Computed values

Calculations on TlBS2 in C2/c (no spin) with DFT-PBE yield a theoretical band gap of 1.61 eV.
With DFT (r2SCAN), we obtain for Cs4Ni2O5 in C2/m a volume per atom of 24.2 A^3/atom.